First-principles data

Q: What does HSE06 hybrid DFT give for the (C_O–Ga_Zr) defect complex in monoclinic ZrO2 (charge 0, spin 1/2, on the O site with 3 Zr at a mean 2.09 Å, about C1 symmetry, nucleus: Zr with 7 O at 2.05 to 2.30 Å and 1 C at 2.76 Å, 2.76 Å from the atom with the most spin) (remark: this charge is never the stable one; the isotropic part is numerically unsure by about 3 MHz; the isotropic part lacks core polarization)?
A: The ⁹¹Zr principal hyperfine coupling constant of smallest magnitude is 6.49 MHz, the ⁹¹Zr hyperfine interaction tensor eigenvalue of second-largest magnitude is 13.8 MHz and the zirconium-91 principal hyperfine coupling (largest in magnitude) is 14.8 MHz.